Calculated properties

* monoclinic GePbSi3 (C2/m, monoclinic): GGA-PBEsol volume 23.8 Å³ per atom
* tetragonal ordered InP0.2Sb0.8 (I-4, tetragonal), under 3 GPa: r²SCAN volume 31.3 Å³ per atom